First-principles data

LAK on r2SCAN geometries predicts that an H atom (neighbours Ga at 1.54 Å (which has 3 O), Ga at 1.93 Å (4 O); nearest O at 2.38 and 2.50 Å) at an O vacancy holding one H (charge 0; as H on metal; the missing O was bonded to 3 Ga; nearest metals Ga at 1.4 Å, Ga at 1.8 Å, Ga at 2.6 Å, Ga at 3.4 Å and Ga at 3.5 Å) in amorphous-phase Ga$_2$O$_3$ (remark: a learned potential made the glass; this form is never the stable one in HSE06) has a site-projected s spin magnetisation (PAW sphere) of 0.001 electrons.
HSE06 on r2SCAN geometries predicts that an O atom (neighbours Zn at 2.04 Å (which has 4 O), In at 2.15 Å (5 O), In at 2.18 Å (5 O), In at 2.18 Å (3 O); 2.98 Å from the defect) at an O vacancy holding one H (charge 0; as H on metal; the missing O was bonded to 3 In; nearest metals In at 2.1 Å, In at 2.1 Å, In at 2.2 Å, Zn at 2.9 Å and Ga at 3.5 Å) in amorphous InGaZnO4 (cooled at 3 K/ps) (remark: a learned potential made the glass; it may ionize in a larger cell; this form is never the stable one in HSE06) has a site-projected s spin magnetisation (PAW sphere) of 0.009 electrons and an on-site p spin magnetisation within the PAW radius of 0.040 electrons.
DFT (r2SCAN) predicts that a Ga atom (neighbours O at 1.87, 1.92, 1.95, 1.95 and 1.97 Å; nearest metal Ga at 2.87 Å; 4.58 Å from the defect) at an O vacancy (charge +1; the missing O was bonded to 3 Ga; nearest metals Ga at 1.6 Å, Ga at 1.9 Å, Ga at 2.7 Å, Zn at 3.2 Å and Zn at 3.2 Å) in amorphous Ga-Zn mixed oxide with a molar Ga-to-Zn ratio of 1:1 (remark: a learned potential made the glass; this form is never the stable one in HSE06) has a site-projected s spin magnetisation (PAW sphere) of 0.001 electrons, an on-site p spin magnetisation within the PAW radius of 0.002 electrons and a d-projected spin population within the atomic PAW sphere of 0.001 electrons.
HSE06 on r2SCAN geometries predicts that an O atom (neighbours Ga at 1.85 Å (which has 4 O), Zn at 1.94 Å (4 O), Zn at 2.04 Å (4 O), In at 2.39 Å (4 O); 2.77 Å from the defect) at an O vacancy (charge +1; the missing O was bonded to 2 In, 1 Ga and 1 Zn; nearest metals Zn at 1.6 Å, In at 1.9 Å, In at 2.4 Å, Ga at 2.6 Å and Ga at 3.7 Å) in a-InGaZnO (In:Ga:Zn = 2:3:1) (remark: a learned potential made the glass; it may ionize in a larger cell; this form is never the stable one in HSE06) has a site-projected s spin magnetisation (PAW sphere) of 0.012 electrons and an on-site p spin magnetisation within the PAW radius of 0.055 electrons.